Calculated properties

r²SCAN+rVV10 on rescaled r²SCAN geometries gives the Cl_i defect in tetragonal MoSi2 [I4/mmm] (p(HCl) = p(H2) = 1 bar, assuming no compound formation) (remark: not checked against measurements) a base-10 logarithm of the solid solubility of chlorine at 100 °C in atoms per matrix atom of -128.1, a base-10 logarithm of the solid solubility of chlorine at 400 °C in atoms per matrix atom of -73.1 and a base-10 logarithm of the solid solubility of chlorine at 800 °C in atoms per matrix atom of -47.4.
PBEsol on rescaled r²SCAN geometries predicts that the Cl_i defect in cubic Nb [Im-3m] (1 bar Cl2 atmosphere, in the absence of compound formation) (remark: not checked against measurements) has a base-10 logarithm of the solid solubility of chlorine at 100 °C in atoms per matrix atom of -16.2, a base-10 logarithm of the solid solubility of chlorine at 400 °C in atoms per matrix atom of -11.0 and a base-10 logarithm of the solid solubility of chlorine at 800 °C in atoms per matrix atom of -8.5.
r2SCAN predicts that the Cl_i defect in tetragonal RuO2 [P42/mnm] (Cl on the O site with the host atom pushed off it, p(Cl2) = 1 bar, assuming no compound formation) (remark: not checked against measurements; run without spin, though r2SCAN would give the crystal moments) has a base-10 logarithm of the solid solubility of chlorine at 100 °C in atoms per matrix atom of -75.0, a base-10 logarithm of the solid solubility of chlorine at 400 °C in atoms per matrix atom of -43.6 and a base-10 logarithm of the solid solubility of chlorine at 800 °C in atoms per matrix atom of -29.1.
RPBE on rescaled r²SCAN geometries predicts that the Cl_i defect in trigonal Ta2C [P-3m1] (Cl on the C site with the host atom pushed off it, p(HCl) = p(H2) = 1 bar, assuming no compound formation) (remark: not checked against measurements; the lowest interstitial has a host atom off its site, which may take a high barrier to reach; in the undisturbed crystal it would dissolve less, bind to vacancies more strongly and perhaps move faster) has a base-10 logarithm of the solid solubility of chlorine at 100 °C in atoms per matrix atom of -82.5, a base-10 logarithm of the solid solubility of chlorine at 400 °C in atoms per matrix atom of -47.8 and a base-10 logarithm of the solid solubility of chlorine at 800 °C in atoms per matrix atom of -31.7.
RPBE on rescaled r²SCAN geometries predicts that interstitial Cl in TiB2 [P6/mmm] (under 1 bar each of HCl and H2, if no compound forms) (remark: not checked against measurements) has a base-10 logarithm of the solid solubility of chlorine at 100 °C in atoms per matrix atom of -178.1, a base-10 logarithm of the solid solubility of chlorine at 400 °C in atoms per matrix atom of -101.3 and a base-10 logarithm of the solid solubility of chlorine at 800 °C in atoms per matrix atom of -65.6.